First-principles data

HSE06 predicts that a Se–Ge defect pair (Se$_{Si}$–Ge$_{Si}$) in c-Si (charge +1, spin 1/2, about C3v symmetry, nucleus: Si with 4 Si at 2.36 Å, 8.13 Å from the atom with the most spin, mean of 6 alike) (remark: probably depends on the cell's size; the isotropic part lacks core polarization) has a smallest-magnitude principal value of the ²⁹Si hyperfine tensor of -12.1 MHz, a middle principal silicon-29 HFC value by magnitude of -12.1 MHz and a largest-magnitude principal value of the ²⁹Si hyperfine tensor of -13.1 MHz.

HSE06 gives a Ru dopant on a Si site (Ru$_{Si}$) in 3C-CSi [F$\bar{4}$3m, #216] (3C polytype, charge +1, spin 1/2, about D2d symmetry, nucleus: Si with 4 C at 1.88 to 1.89 Å, 5.35 Å from the atom with the most spin, mean of 4 alike) (remark: the isotropic part lacks core polarization) a smallest-magnitude principal value of the ²⁹Si hyperfine tensor of -0.78 MHz, a middle principal silicon-29 HFC value by magnitude of -0.84 MHz and a largest-magnitude principal value of the ²⁹Si hyperfine tensor of -1.59 MHz.

HSE06 gives an Ag dopant on a Si site (Ag$_{Si}$) in beta-N$_4$Si$_3$ [P6$_3$/m, #176] (charge -1, spin 1, about Cs symmetry, nucleus: Si with 4 N at 1.67 to 1.74 Å, 3.2 Å from the atom with the most spin) (remark: the isotropic part lacks core polarization) a smallest-magnitude principal value of the ²⁹Si hyperfine tensor of 3.75 MHz, a middle principal silicon-29 HFC value by magnitude of 6.47 MHz and a largest-magnitude principal value of the ²⁹Si hyperfine tensor of 6.94 MHz.